Formula; Symmetry; Case; Method; Calculated energy gap [eV]; experimental value
TaNbN2; P-6m2; on the lattice of TaNbC2; DFT-LDA; 0.0; -
InGaSe2; -; sheet, biaxially strained in plane by +4.8%; rSCAN; 1.0; -
CuAu-I ordered InGaAs2; P-4m2; -; hybrid DFT (HSE06); 0.7; Ga0.5In0.5As (alloy): band gap 0.8 eV (polycrystal, 100 K, direct, n = 5e16 to 2.5e18 cm-3, photoconductivity)
Ba2YPaO6; Fm-3m; -; LAK; 4.0; -
cubic LiMgF3; Pm-3m; -; HSE06@PBE; 5.6; -
tetragonal SnGeO4; I41md; -; PBE0; 3.6; -
trigonal AuCuSn2; P-3m1; -; revPBE; 0.0; -
trigonal Ge7C; P3m1; shear strain of +4.5% between the [0001] and [1-100] directions; GFN1-xTB (tight binding); 0.0; -